First-principles data

r2SCAN+rVV10 run on Tl2HgSiTe4 (P4/nbm) finished: heat of formation = -0.23 eV/atom
DFT (r2SCAN) run on Ag6ZrF14 (C2/m, No. 12) finished: heat of formation = -1.91 eV/atom
DFT (r2SCAN) run on CaEuO2 (P4/mmm, No. 123) finished: heat of formation = -3.08 eV/atom
DFT (r2SCAN) run on AcRhGe3 (I4mm, No. 107) finished: heat of formation = -0.77 eV/atom
r2SCAN+rVV10 run on NaSbS2 (Cc, No. 9) finished: heat of formation = -0.79 eV/atom
r2SCAN+rVV10 run on NaCl-type AgI, non-spin-polarized finished: heat of formation = -0.26 eV/atom; vs observed: AgI (phase not stated): formation enthalpy -61.84 kJ/mol (298 K)
r2SCAN+rVV10 run on In2TeO6 (P321, No. 150) finished: heat of formation = -1.65 eV/atom
DFT (r2SCAN) run on U5C3S2 (R-3m, No. 166) finished: heat of formation = -0.86 eV/atom
r2SCAN+rVV10 run on CsLiF2 (I-42d, No. 122) finished: heat of formation = -3.01 eV/atom
DFT (r2SCAN) run on K2GdO3 (P2/m, No. 10) finished: heat of formation = -2.30 eV/atom
DFT (r2SCAN) run on MnVF6 (R-3) finished: heat of formation = -3.08 eV/atom
r2SCAN+rVV10 run on BaHgSe2 (I4/mcm) finished: heat of formation = -1.32 eV/atom
r2SCAN+U run on CaLaCrO4 (Cmc21, No. 36) finished: heat of formation = -3.18 eV/atom
DFT (r2SCAN) run on SrCu2Si2 (I4/mmm, No. 139) finished: heat of formation = -0.38 eV/atom
DFT (PBE) run on Ta2Ir5Cu (P4/mmm) finished: heat of formation = -0.56 eV/atom
DFT (r2SCAN) run on Sr3HfNb2O9 (C2/c, No. 15) finished: heat of formation = -3.25 eV/atom
hybrid DFT (HSE06) run on BeInAlS4 (I-4, No. 82) finished: heat of formation = -0.99 eV/atom
DFT (r2SCAN) run on Li2SnF6 (Fddd) finished: heat of formation = -2.95 eV/atom
hybrid DFT (HSE06) run on SrCO3 (P21/m, No. 11) finished: heat of formation = -2.35 eV/atom; vs observed: SrCO3 (strontianite, Pnma): formation enthalpy -1218 kJ/mol (298 K)
DFT (r2SCAN) run on SrRhGe (Pnma) finished: heat of formation = -0.65 eV/atom
r2SCAN+rVV10 run on CsSn2Se5 (C2, No. 5) finished: heat of formation = -0.61 eV/atom
DFT (PBE) run on La2CuPO2 (P63/mmc, No. 194) finished: heat of formation = -2.35 eV/atom
DFT (r2SCAN) run on Rh5Ir4B (P-6m2) finished: heat of formation = -0.05 eV/atom
hybrid DFT (HSE06) run on Hf2TiO6 (P21/c, No. 14), non-spin-polarized finished: heat of formation = -3.44 eV/atom